GeHfSi₃Zr (space group C2)
functional: PET-OMat-S (machine-learned potential)
ΔE_mix vs. C2 Hf₂GeSi₃ and C2 Zr₂GeSi₃: 0.026 meV per atom